Calculated properties

Nb3Se (space group Pm-3n) was studied in HSE03, where its calculated electronic band gap equals 0.0 eV.
ZrTiPd (space group P4/nmm) (+1.6% biaxial strain in the (001) plane) was studied in rev-vdW-DF2, where its electronic DOS in a window of about ±0.2 eV centered on the Fermi energy equals 0.772 states/eV per atom, its strain energy per atom equals 3.107 meV per atom and its mean in-plane stress (negative in compression) equals 2.076 GPa.